{"formula": "unmodified HfO2(-111) in the monoclinic phase", "case": "ordered monolayer of the thiol C8H18S (R-SH → RS* + H*, R = octyl, H* on a surface anion), areal density 2.29 nm⁻², 1-molecule supercell", "xc": "r2SCAN+rVV10 on rev-vdW-DF2 geometries", "remark": "this kind of calculation missed its lab check; such changes were mostly too negative", "work function shift relative to the uncoated surface, from the vacuum potential step in the absence of band bending [eV]": -0.86}